PET-OMat-S (machine-learned potential) predicts that Fe12AlGa3 (space group Imm2) has a G_H of 53.14 GPa, an isotropic Young's modulus in the Voigt–Reuss–Hill (VRH) scheme of 138.6 GPa, a maximum zone-centre phonon frequency ω_max of the modelled cell of 344.7 cm⁻¹, a mixing energy relative to Fe3Ga and Fe3Al in the P63/mmc structure of 1.199 meV/atom, a Poisson's ratio from the Hill-averaged bulk and shear moduli of 0.304 and an isotropic aggregate V_P of 4.944 km s⁻¹.
PET-OMat-S (machine-learned potential) predicts that FeNiZn2 (space group P4/mmm) has a volume per atom of 12.4 A^3/atom.
LDA predicts that InAl2P2Sb(11-20) (space group P3m1) (thickness t = 8.1 Å) has a computed minimum direct band gap of 1.090 eV.
LDA gives a neutral Ge-on-Au antisite (Ge_Au) (site 4 of 7) in Au14CuGe (space group Amm2) (cell size N_atoms = 32) a density of electronic states g(E) within roughly 0.4 eV on either side of the Fermi level of 0.324 states/eV per atom.
MACE-MPA-0+D3(BJ) (machine-learned potential) gives Zr-site Y (Y_Zr) in a sheet of ZrPtSSe3 (1 out of 6) a substitution energy E_sub of -0.25 eV.
HSE06 gives Ge-site Al (Al_Ge) in La2Rh3Ge (space group P63/mmc) (1 out of 6) a substitution energy E_sub of -0.25 eV.
HSE06 gives BaWO4 (space group P21/m) a computed largest gap near E_F of 3.834 eV and a computed energy separation between the highest filled and lowest empty states of 3.834 eV.
HSE06 gives a slab model of the (10-10) surface of CsMo3Te3 (film thickness ~9 Å) a computed band gap E_g of 0.00 eV.
PBEsol gives La3Co2Ge4 (space group C2/m) a density of electronic states g(E) within roughly 0.4 eV on either side of the Fermi level of 0.665 states/eV per atom.
HSE06 gives Rb-site Ba (Ba_Rb) (10-fold site) in Rb4SSe (space group R-3m) (1 out of 16) (remark: doubtful: the k-mesh, or the interpolation on it, may be too coarse) a computed largest gap near E_F of 2.121 eV.
HSE06 gives Ti4In2C(001) (space group I41/amd) (thickness t = 12.7 Å) (remark: doubtful: it includes the strain energy of another functional's geometry) a surface energy per unit area of 1.18 J/m^2.
N12 gives LaRhSn2 (space group P21/m) a density of electronic states g(E) within roughly 0.4 eV on either side of the Fermi level of 0.487 states/eV per atom.
MACE-MPA-0 (machine-learned potential) gives CaRhBi2 (space group P4/nmm) (remark: without LO-TO splitting) a top zone-centre optical mode of 142 cm⁻¹.
PBEsol+DMFT predicts that Fe10Si (space group C2/m) has a largest persistent d-electron local moment in the paramagnet of 2.107 Bohr magnetons and a maximum equal-time d-shell moment of 2.493 Bohr magnetons.
AM05 predicts that a neutral Al self-interstitial (Al_i) in Ag5Al (space group P4/mmm) (24-atom cell, Ag-rich growth conditions) (remark: doubtful: it includes the strain energy of another functional's geometry) has a formation energy of 2.44 eV.
mBEEF predicts that ZrInSn2(110) (space group P4/mmm) (thickness t = 10.9 Å) (remark: doubtful: it includes the strain energy of another functional's geometry) has a surface energy per unit area of 0.65 J/m^2.
r²SCAN gives Sm2SbO2 (space group I4/mmm) a total magnetic moment per atom of 2.04 μB/atom.
HSE06 gives a neutral Pt vacancy (V_Pt) (site 3 of 3) in SrPt3 (space group R-3m) (36-atom cell, Pt-rich growth conditions) (remark: doubtful: it includes the strain energy of another functional's geometry) a formation energy of 2.01 eV.
revTPSS gives Sr2AcYO4I2 (space group Amm2) (remark: doubtful: it includes the strain energy of another functional's geometry) a formation energy per atom of -2.86 eV/atom.
SG4 predicts that Y-site Zr (Zr_Y) in YB4 (space group P4/mbm) (1 out of 8) has a density of electronic states g(E) within roughly 0.4 eV on either side of the Fermi level of 0.117 states/eV per atom.
PBEsol predicts that Zn-site In (In_Zn) (site 3 of 4) in Cd4Zn4S7Se (space group P3m1) (1 out of 12) (remark: doubtful: the moment doesn't fit the electron count, so bands are partly filled on this k-mesh) has a computed largest gap near E_F of 0.876 eV and a computed energy separation between the highest filled and lowest empty states of 0.000 eV.
r²SCAN gives a neutral Nb-on-Zr antisite (site 2 of 2) in Hf2Zr5NbN8 (space group P2/m) (32-atom cell) an avg. 1NN radial relaxation around the defect (+ outward, − inward) of 0.009 Å and a maximum host-atom displacement of 0.033 Å.
HISS gives a neutral Zn vacancy (V_Zn) in La5Zn2Te (space group I4/mcm) (cell size N_atoms = 32) a density of electronic states g(E) within roughly 0.4 eV on either side of the Fermi level of 0.807 states/eV per atom.
LDA gives ScCoNiGe2(100) (space group I-4m2) (thickness t = 7.6 Å) (remark: doubtful: it includes the strain energy of another functional's geometry) a surface energy per unit area of 1.92 J/m^2.